DFT results

Compound; Space group; Method; Remark; Mixing energy relative to Hf3ZrNi4Ga2Sb2 and Hf3ZrNi4Ga2Bi2 in the C2 structure [meV atom⁻¹]
BiGa2Ni4ZrHf3Sb; C2, no. 5; LDA; doubtful: it includes the strain energy of another functional's geometry; 2.281